DFT results

formula  space group  case  expt.  theory  remark  result
KO₃Br  R3m, No. 160  -  static permittivity 7.3 (298 K, at 2 MHz)  r2SCAN+D3(BJ)-ATM  -  static dielectric constant 6.2
ordered Zr₀.₅Ti₀.₅Si  Pmc2₁, No. 26  (010) facet, 5.1 Å slab  -  DFT (LDA)  -  work function 3.85 eV
SrHBr (strontium hydride bromide)  P4/nmm, No. 129  S-on-Br substitution (S_Br), substituted fraction x = 1/16  -  PET-OMat-S (machine-learned potential)  -  substitution energy 1.08 eV
ordered CdS₀.₅Se₀.₅  R-3m, No. 166  (11-20) facet, 8.0 Å slab  -  PET-OMat-S (machine-learned potential)  -  surface energy 0.42 J/m2
CoNi₂Si₆  P-3m1, No. 164  Mn-on-Co substitution (Mn_Co), substituted fraction x = 1/4  -  DFT (LDA)  doubtful: it includes the strain energy of another functional's geometry  substitution energy 0.98 eV
Janus SnSSe  P3m1  sheet, 5 layers  -  PBE+D3(BJ)  doubtful  electron affinity 6.12 eV
ordered In₀.₅Ga₀.₅Se  Pm, No. 6  ultrathin sheet, 1 ML  -  DFT (LDA)  -  calculated band gap 1.70 eV
1T-titanium diselenide  -  -  -  DFT (LDA)  -  density of states within about 0.2 eV of the Fermi level 0.327 states/eV per atom; mean Fermi velocity 4.245 10⁵ m/s